DFT results

MACE-MPA-0 (machine-learned potential) run on N5 Nb1 Ti1 W3 (space group P3m1) finished: elastic constant C44 = 140.1 GPa, νH = 0.307, polycrystalline longitudinal elastic wave velocity vl = 7.174 km s⁻¹, polycrystalline transverse sound velocity = 3.788 km s⁻¹, elastic-constant Debye temperature TD = 585.0 K